Computed values

HSE06 hybrid DFT predicts that RbAuSe2 [P4/mbm, No. 127] has a calculated direct gap E_g^dir of 2.12 eV.
r2SCAN+rVV10 gives GeAs2Te [R-3m] an enthalpy of formation of 0.01 eV/atom.
GW (G0W0 from r2SCAN) predicts that antifluorite lithium selenide [Fm-3m, No. 225] (start: r²SCAN) has a calculated band gap of 4.95 eV.
DFT (PBE) gives Cs2KYCl6 [Fm-3m] a density of 2.76 g cm⁻³, a decomposition energy ΔE_d (compound minus competing phases) of 1 meV per atom and an E_coh of 3.72 eV/atom.
DFT (PBE) predicts that Mn5Si3-type Y5Si3 has an enthalpy of formation of -0.73 eV/atom.
DFT (PBE) gives monoclinic basic ferric sulfate a magnetization M of 0.00 μB per atom.
r2SCAN+rVV10 predicts that Li3AlS3 [C2, No. 5] has a decomposition energy ΔE_d (compound minus competing phases) of 46 meV per atom and an E_coh of 3.99 eV/atom.
DFT (PBE) gives EuRe2B6 [Immm, No. 71] a maximum local moment m_max of 6.47 μ_B, a μ_0M_s of 0.80 T, an absolute value of the spin polarization at E_F of 33 % and an energy of the lowest non-ferromagnetic order relative to the ferromagnetic state of 8 meV per magnetic atom.
PET-OMATPES, in a cluster expansion on structures that the potential relaxed and DFT didn't gives Y2Co15Cu2 [R-3m, No. 166] (pair: Co Cu) a chemical ordering energy from a cluster expansion fitted to a machine-learning potential of 2 meV per atom.
r2SCAN+U gives NaMnSbO4 [P4/nmm, No. 129] a calculated band gap of 0.86 eV.
r2SCAN meta-GGA gives CrAsO4 (chromium arsenate) [I41md, No. 109] an enthalpy of formation of -1.77 eV/atom. As measured, CrAsO4 (phase not stated) has a formation enthalpy of -1062.1 kJ/mol (298.15 K).
r2SCAN meta-GGA gives Li2Si2O5 [Aem2] a calculated direct gap E_g^dir of 6.20 eV.
DFT (PBE) gives CoMnO4H [P2/m, No. 10] a G-modulus of 135 GPa and an elastic modulus of 335 GPa.
PET-OMat, by heating in classical dynamics gives TlFeO2 [Ima2, No. 46] (temperature: 800) a temperature of the first symmetry change of the time-averaged structure in molecular dynamics with a universal interatomic potential of 100 K.
r2SCAN meta-GGA gives LuNiP [P63/mmc, No. 194] a volume per atom of 15.9 Å^3/atom.
r2SCAN meta-GGA predicts that Sr2Pd2In [C2/c] has an enthalpy of formation of -0.71 eV/atom.